When a Cl atom (in Cl4Ta; bonded to Ta; one of 2 alike) of the adsorbed product of the step O-H* + TaCl5 → O-TaCl4* + HCl on hydroxylated monoclinic HfO2(001), with 7.6 bridging OH per nm² (coverage 0.95 per nm²) is calculated with r²SCAN ΔSCF on r²SCAN+rVV10 geometries (remark: not checked against measurements; the product may have lower forms), the Cl 2p3/2 CLS w.r.t. site-averaged Ta-bound Cl in TaCl<sub>5</sub>(g) is -2.15 eV, the initial-state part of the Cl 2p3/2 shift (relative to Cl bonded to Ta in gaseous TaCl5, the mean over its unlike such atoms) is -1.18 eV and the final-state (screening) part of the Cl 2p3/2 shift (relative to Cl bonded to Ta in gaseous TaCl5, the mean over its unlike such atoms) is -0.97 eV. We ran HSE06 ΔSCF on r²SCAN+rVV10 geometries on a Cl atom (bonded to Si of the surface) of reacted BCl3 (split into CH3BCl2 (with CH3 from the slab, with no bond to the surface) and Cl (on Si)) on CH<sub>3</sub>-functionalized a-SiO<sub>2</sub> with 4.1 Si-CH<sub>3</sub> sites per nm² (0.69 nm⁻² coverage) (remark: not checked against measurements; one small patch, and a learned potential made the glass; other products may be lower) and found that its Cl 2p3/2 CLS vs. B-bonded Cl in gas-phase BCl<sub>3</sub> is -2.02 eV. We ran r²SCAN ΔSCF on r²SCAN+rVV10 geometries on a Cl atom (bonded to Al, and to 2 Mo of the surface) of intact adsorbed AlCl3 on adsorbate-free Mo(110) (0.89 nm⁻² coverage) (remark: not checked against measurements; at best metastable, as a reacted form is lower) and found that its Cl 2p3/2 CLS vs. Al-bonded Cl in gas-phase AlCl<sub>3</sub> (WF of the adsorbate-free surface added) is -2.48 eV, its ΔBE_initial(Cl 2p3/2) vs. Cl bonded to Al in AlCl<sub>3</sub>(g), with Φ of the adsorbate-free surface added is 0.73 eV and its Cl 2p3/2 final-state shift (screening part only) vs. Al-bonded Cl in AlCl<sub>3</sub>(g), after adding the adsorbate-free surface work function is -3.21 eV. When a Cl atom (bonded to Si, and to In of the surface) of intact adsorbed Si2Cl6 on bare a-InGaZnO<sub>4</sub> (0.86 nm⁻² coverage) is calculated with r²SCAN ΔSCF on r²SCAN+rVV10 geometries (remark: not checked against measurements; one small patch, and a learned potential made the glass; at best metastable, as a reacted form is lower), the Cl 2p3/2 CLS vs. Si-bonded Cl in gas-phase Si<sub>2</sub>Cl<sub>6</sub> is -0.63 eV, the initial-state part of BE(Cl 2p3/2) − BE(2p3/2 of Si-bonded Cl in Si<sub>2</sub>Cl<sub>6</sub> gas) is 0.83 eV and the Cl 2p3/2 BE shift due to final-state effects, referenced to Cl bound to Si in Si<sub>2</sub>Cl<sub>6</sub> vapor is -1.46 eV. When a Cl atom (bonded to 3 Ru of the surface; one of 2 alike) of reacted SOCl2 (split into OS (on Ru) and 2 × Cl (on Ru)) on bare Ru(0001) (coverage 0.99 per nm²) is calculated with RPBE ΔSCF on r²SCAN+rVV10 geometries (remark: not checked against measurements; other products may be lower), the Cl 2p3/2 CLS vs. S-bonded Cl in gas-phase SOCl<sub>2</sub> (WF of the adsorbate-free surface added) is -2.56 eV. We ran r²SCAN ΔSCF on r²SCAN+rVV10 geometries on a Cl atom (bonded to Al, and to Al of the surface) of intact adsorbed AlCl3 on Al<sub>2</sub>O<sub>3</sub> (amorphous, 7.2 surface F per nm²) (0.90 nm⁻² coverage) (remark: not checked against measurements; one small patch, and a learned potential made the glass; the surface is metastable, as it has a lower form; a bond of the surface opens) and found that its Cl 2p3/2 CLS vs. Al-bonded Cl in gas-phase AlCl<sub>3</sub> is -0.28 eV, its initial-state part of BE(Cl 2p3/2) − BE(2p3/2 of Al-bonded Cl in AlCl<sub>3</sub> gas) is 0.70 eV and its Cl 2p3/2 BE shift due to final-state effects, referenced to Cl bound to Al in AlCl<sub>3</sub> vapor is -0.98 eV. We ran RPBE ΔSCF on r²SCAN+rVV10 geometries on a Cl atom (in ClH2Si; bonded to Si, and to Ti of the surface) of reacted SiH2Cl2 (split into ClH2Si (on Ti) and Cl (on Ti)) on bare TiN(100) surface (0.86 nm⁻² coverage) (remark: not checked against measurements; other products may be lower) and found that its Cl 2p3/2 CLS vs. Si-bonded Cl in gas-phase SiH<sub>2</sub>Cl<sub>2</sub> (WF of the adsorbate-free surface added) is -4.23 eV. We ran RPBE ΔSCF on r²SCAN+rVV10 geometries on a Cl atom (in Cl4W; bonded to W, and to 2 Ru of the surface) of reacted WCl6 (split into Cl4W (on Al and Ru) and 2 × Cl (on Al and Ru)) on bare RuAl(110) surface (1.00 nm⁻² coverage) (remark: not checked against measurements; other products may be lower) and found that its Cl 2p3/2 CLS vs. W-bonded Cl in gas-phase WCl<sub>6</sub> (WF of the adsorbate-free surface added) is -2.36 eV.